formula  symmetry  system  method  remark  result
antiperovskite Sc3InN  Pm-3m  -1.5% biaxial strain in the (001) plane  PBEsol  -  calculated density 5.201 g/cm3; nearest-neighbor distance averaged over all atoms 2.365 Å; minimum distance from In to its nearest neighbors 3.076 Å; longest In–neighbour distance in the first coordination sphere 3.111 Å; perpendicular strain ε⊥ along the (001) normal 0.734 %
tetragonal CsRbFCl  #123  -  PBEsol  -  CBM effective mass 0.46 mₑ
cubic InPb  #221  -  PBE  -  atomic volume 30.1 Å³ per atom
trigonal Cs2LiFeF6  #164  -  SevenNet-0 (machine-learned potential)  -  G_VRH 7.00 GPa; Hill Young's modulus EH 18.95 GPa; stiffness matrix element C11 36.04 GPa; stiffness matrix element C12 16.14 GPa; stiffness matrix element C13 7.73 GPa; stiffness matrix element C33 61.19 GPa
TaWS2Se2  -  2D sheet, +0.8% uniaxial strain in its plane, at right angles to a shortest lattice vector  PBEsol  -  unit-cell parameter a 3.289 Å; cell parameter along the b axis 5.749 Å; nearest-neighbor distance averaged over all atoms 2.457 Å; height difference Δz between the highest and lowest atoms 3.427 Å; minimum distance from W to its nearest neighbors 2.402 Å; longest W–neighbour distance in the first coordination sphere 2.553 Å
InAsOF5  C2/m  -  SevenNet-0 (machine-learned potential)  -  formation energy -1.98 eV/atom
trigonal InGaN2  #156  -1.2% uniaxial strain along [1-100]  PBE  -  unit-cell parameter a 3.371 Å; length of lattice vector c 11.15 Å; calculated density 6.382 g/cm3; nearest-neighbor distance averaged over all atoms 2.030 Å; minimum distance from Ga to its nearest neighbors 1.946 Å; longest Ga–neighbour distance in the first coordination sphere 2.049 Å
orthorhombic GeSiCSn  #25  at 4.5 GPa  rev-vdW-DF2  -  atomic volume 17.9 Å³ per atom
LiRhNiBi  F-43m  -  MACE-MPA-0 (machine-learned potential)  -  lowest optical phonon frequency at Γ (imaginary shown as negative) 109.7 cm-1
monoclinic Zn2GeSiN4  #7  +2.25% biaxial strain in the (001) plane  PBE+D3  -  theoretical min. direct gap 2.503 eV
tetragonal CSi3  #115  at 6 GPa  Tersoff (force field)  without LO-TO splitting  highest phonon wavenumber at q = 0 (without LO–TO splitting) 922 cm-1
orthorhombic Cd3SeTe2  #44  at 4 GPa  PET-MAD-S 1.6 (machine-learned potential)  -  atomic volume 30.4 Å³ per atom